Within HSE06, an Au interstitial (Au_i) in germanium (Ge) (charge +1) is found to have an Au–Ge distance to the 6 nearest Ge neighbors of 2.54 Å.